Computed values

We ran r2SCAN with a full core hole on an O atom (neighbours In at 2.06 Å (which has 4 O), In at 2.16 Å (5 O), Zn at 2.16 Å (4 O), In at 2.34 Å (6 O); 2.42 Å from the defect) at an O vacancy (charge +2; the missing O was bonded to 2 In and 2 Zn; nearest metals Zn at 1.9 Å, Zn at 2.3 Å, In at 2.3 Å, In at 3.0 Å and Zn at 3.3 Å) in low-density non-crystalline InGaZnO4 (mass density 4.75 g/cm³) (broadened by 1 eV, energy scale aligned to the experimental peak of ZnO) (remark: such values missed their lab check; a learned potential made the glass; the structure isn't a minimum in HSE06; includes a lasting rearrangement of the glass) and found that its E_onset (O K-edge, σ = 0.25 Mb) is 531.26 eV, its O K-edge XAS centroid (528–548 eV) is 538.10 eV, its O K-edge XAS peak position (1st of 2 peaks) is 532.9 eV and its hν at the 2nd of 2 O K-edge absorption maxima is 538.3 eV.